Computed values

r2SCAN+U gives tetragonal MnZnTeO₆ (P4₂nm) a shear modulus of 100 GPa and a Young's modulus of 258 GPa.
r2SCAN gives the (010) surface of Ta3O7Br (Cmcm) an ionization potential of 7.54 eV.